## (Mg, Ti) co-doped layered hexagonal GaN with 16.7% Mg and 16.7% Ti on the cation sites, layers held flat, epitaxial constraint: wurtzite-phase (0001), biaxial strain 0%, single quasirandom configuration, Ga32Mg8Ti8N48
r²SCAN+rVV10 results
mean net Bader charge of Ga: 1.69 e
mean net Bader charge of Mg: 1.70 e
mean net Bader charge of Ti: 2.04 e
mean net Bader charge of N: -1.75 e

## tetragonal (P42/nmc) HfO2 with Ga on 9.38% of the cation sites and V on 9.38% of the cation sites, stress-free, one quasi-random Hf26Ga3V3O64 cell
r²SCAN+rVV10 results
remark: the tetragonal cell is distorted, and is tetragonal only on average
mean net Bader charge of Ga: 2.00 e
mean net Bader charge of Hf: 2.73 e
mean net Bader charge of V: 2.36 e
mean net Bader charge of O: -1.31 e